DFT results

Compound	Space group	Theory	Result
C9H4Cl6O4	P21	r2SCAN+rVV10	elastic stiffness constant C11 23.4 GPa; elastic stiffness constant C12 6.2 GPa; elastic stiffness constant C13 9.8 GPa; elastic stiffness constant C22 16.0 GPa; elastic stiffness constant C23 10.0 GPa; elastic stiffness constant C33 19.3 GPa
CsKMo3O10	P-1	DFT (r2SCAN)	elastic stiffness constant C44 7.1 GPa; elastic stiffness constant C55 14.2 GPa; elastic stiffness constant C66 17.8 GPa; elastic stiffness constant C14 -2.2 GPa; elastic stiffness constant C15 -1.4 GPa; elastic stiffness constant C16 6.5 GPa
MoCrIr6	P-6m2	DFT (r2SCAN)	elastic stiffness constant C11 626 GPa; elastic stiffness constant C12 198 GPa; elastic stiffness constant C13 184 GPa; elastic stiffness constant C33 642 GPa; elastic stiffness constant C44 146 GPa
C5H3CdN5O2	P21/c	r2SCAN+rVV10	elastic stiffness constant C46 -0.3 GPa
SrPdAuSi2	I-4m2	DFT (r2SCAN)	elastic stiffness constant C11 167 GPa; elastic stiffness constant C12 53.4 GPa; elastic stiffness constant C13 76.9 GPa; elastic stiffness constant C33 167 GPa; elastic stiffness constant C44 57.4 GPa; elastic stiffness constant C66 32.2 GPa
SrNiHfS3	P2_1/m	DFT (r2SCAN)	elastic stiffness constant C46 0.8 GPa
Sr3Pt8In	R3m	DFT (r2SCAN)	elastic stiffness constant C11 209 GPa; elastic stiffness constant C12 104 GPa; elastic stiffness constant C13 96.5 GPa; elastic stiffness constant C33 233 GPa; elastic stiffness constant C44 47.6 GPa; elastic stiffness constant C14 -5.8 GPa
C14H16CuN6S2	Cmc2_1	r2SCAN+rVV10	elastic stiffness constant C11 42.8 GPa; elastic stiffness constant C12 7.0 GPa; elastic stiffness constant C13 11.3 GPa; elastic stiffness constant C22 18.7 GPa; elastic stiffness constant C23 7.5 GPa; elastic stiffness constant C33 16.6 GPa
BiTi4N2S	P-6m2	DFT (r2SCAN)	elastic stiffness constant C11 274 GPa; elastic stiffness constant C12 131 GPa; elastic stiffness constant C13 91.2 GPa; elastic stiffness constant C33 249 GPa; elastic stiffness constant C44 82.5 GPa
BaIn2P2	P6_3/mmc	r2SCAN+rVV10	elastic stiffness constant C11 101 GPa; elastic stiffness constant C12 31.5 GPa; elastic stiffness constant C13 31.5 GPa; elastic stiffness constant C33 109 GPa; elastic stiffness constant C44 34.0 GPa
InGaBi	P2_1/m	r2SCAN+rVV10	elastic stiffness constant C46 -5.2 GPa
ZnH4C4O4	C2/c	DFT (r2SCAN)	elastic stiffness constant C11 52.5 GPa; elastic stiffness constant C12 23.7 GPa; elastic stiffness constant C13 24.4 GPa; elastic stiffness constant C22 25.5 GPa; elastic stiffness constant C23 9.4 GPa; elastic stiffness constant C33 23.1 GPa
Y6InSe3S2	C2/m	DFT (r2SCAN)	elastic stiffness constant C11 165 GPa; elastic stiffness constant C12 26.8 GPa; elastic stiffness constant C13 30.7 GPa; elastic stiffness constant C22 128 GPa; elastic stiffness constant C23 78.3 GPa; elastic stiffness constant C33 126 GPa
ThSb	Fm-3m	r2SCAN+rVV10	elastic stiffness constant C11 219 GPa; elastic stiffness constant C12 20.9 GPa; elastic stiffness constant C44 14.1 GPa
Y4FeZn	C2/c	DFT (r2SCAN)	elastic stiffness constant C11 76.5 GPa; elastic stiffness constant C12 30.1 GPa; elastic stiffness constant C13 36.8 GPa; elastic stiffness constant C22 79.0 GPa; elastic stiffness constant C23 33.8 GPa; elastic stiffness constant C33 64.0 GPa
SnSe3	P2_1/m	r2SCAN+rVV10	elastic stiffness constant C44 30.4 GPa; elastic stiffness constant C55 7.3 GPa; elastic stiffness constant C66 12.5 GPa; elastic stiffness constant C15 -4.7 GPa; elastic stiffness constant C25 1.8 GPa; elastic stiffness constant C35 3.8 GPa